First-principles data

We ran vdW-DF-C09 on a two-dimensional crystal of monoclinic lutetium vanadium sulfide LuVS6 (Pm, #6) (2 layers thick) and found that its average DOS within approximately ±0.2 eV of the Fermi level is 0.291 states/eV per atom.
When a tetragonal titanium vanadium nitride Ti2VN3(001) slab (I4/mmm, #139) (t_film = 18.8 Å) is calculated with DFT-PBEsol, the average DOS within approximately ±0.2 eV of the Fermi level is 0.524 states/eV per atom.
We ran WC on a 3R-calcium disilicide(10-11) slab (R-3m, #166) (t_film = 16.1 Å) and found that its average DOS within approximately ±0.2 eV of the Fermi level is 0.361 states/eV per atom.
When hexagonal ThAg2 intermetallic (P6/mmm, #191) is calculated with DFT-PBEsol (remark: doubtful), the average DOS within approximately ±0.2 eV of the Fermi level is 0.545 states/eV per atom.